| Compound | measured | Functional | Remark | Result |
|---|---|---|---|---|
| cubic CdS (110)/ZnTe (110) interface | - | r²SCAN+rVV10 with HSE06 band edges | - | valence band offset E_v(CdS) − E_v(ZnTe) -1.27 eV; conduction band offset E_c(CdS) − E_c(ZnTe) -1.20 eV |
| GaAs/AlAs on In0.432Ga0.568As(110) | the interface of GaAs with AlAs: conduction band offset = 0.29 eV (AlAs's edge is the higher, 300 K), valence band offset = 0.56 eV (GaAs's edge is the higher) | HSE06+SOC | - | conduction band offset E_c(AlAs) − E_c(GaAs) 0.633 eV; valence band offset E_v(GaAs) − E_v(AlAs) 0.553 eV; theoretical bandgap of GaAs 0.664 eV; theoretical bandgap of AlAs 1.85 eV |
| Zn0.1875Cd0.8125Se/Cd0.1875Mg0.8125Se0.8125Te0.1875 on Zn0.125Cd0.875Se(001) | - | HSE06+SOC | - | conduction band offset E_c(Cd0.1875Mg0.8125Se0.8125Te0.1875) − E_c(Zn0.1875Cd0.8125Se) 0.912 eV; valence band offset E_v(Zn0.1875Cd0.8125Se) − E_v(Cd0.1875Mg0.8125Se0.8125Te0.1875) 0.286 eV; theoretical bandgap of Zn0.1875Cd0.8125Se 1.48 eV; theoretical bandgap of Cd0.1875Mg0.8125Se0.8125Te0.1875 2.68 eV |
| Ti2AlC (0001) grown on BaSnO3 (110) | - | r²SCAN+rVV10 | this method failed a lab check: work of separation | work of separation 5.18 J m⁻² |